- ZnIn₂GeAs₄ (I-42m): PBEsol0 cell volume per atom 24.6 A^3/atom